Computed values

Crystal; Symmetry; Case; Functional; Remark; CBM depth below vacuum [eV]; lab value
(100) BiSi₂TaO₈ surface; I4̄m2; slab thickness = 3.4 Å; PBE; -; 4.81; -
SrAgAs; P63/mmc; (11-20) surface, 8.9 Å film; LDA; -; 3.70; -
1T-SnSe2; P-3m1; sheet, 4 layers; HSE06@PBE; -; 5.15; SnSe2 (P-3m1): electron affinity = 5.18 eV (n-type)
(101̄1) ε-In₂S₃ surface; -; slab thickness = 11.0 Å; WC; -; 5.46; -
HfZrS₄; -; freestanding sheet; PBE; -; 5.24; -
(0001) alpha-Ga₂O₃ surface; -; slab thickness = 6.7 Å; HSE06@PBE; -; 3.66; Ga2O3 (β): electron affinity = 4 eV (bulk)
(010) orthorhombic CaH₂ surface; -; slab thickness = 7.1 Å; PBE; -; 1.14; -
ZnAs; Pbca; (100) surface, 8.6 Å film; BLYP+D3; -; 4.04; -
(112̄0) Cd₃Hg₂S₃Se₂ surface; R3m; slab thickness = 8.6 Å; PBE; -; 4.59; -
In₅GaSe₆; Cm; freestanding sheet, 2-layer-thick film; HSE06@PBE; doubtful; 4.20; -
(112̄0) InAlPSb surface; R3m; slab thickness = 8.5 Å; PBEsol+D3(BJ); -; 3.88; -
sinoite (Si₂N₂O); -; (010) surface, slab thickness = 5.5 Å; PBEsol+D3(BJ); -; 3.71; -
H4NF; P63mc; (10-10) surface, 3.8 Å film; r²SCAN; -; 0.51; -
(010) ferroelectric NaNO₂ surface; -; slab thickness = 5.4 Å; PBEsol; -; 3.71; -
(112̄0) Sn₂SSe surface; R3̄m; slab thickness = 8.3 Å; HSE06; -; 3.60; -
In₂Ga₂SSe₃; Cm; freestanding sheet, number of layers: 1; PBE+D3; doubtful; 4.51; -